Calculated properties

Zn2AgSc (Fm-3m, No. 225) was studied in PET-OMat-S (machine-learned potential), where its volume per atom equals 17 Å³ per atom.
Cd2AsAt (I-42d, No. 122) was studied in PBEsol, where its volume per atom equals 34 Å³ per atom.
Within HISS, AuZnBa4 (P4/mmm, No. 123) is found to have a volume per atom of 45 Å³ per atom.
pyrite-type SiN2 was studied in N12, where its volume per atom equals 7 Å³ per atom.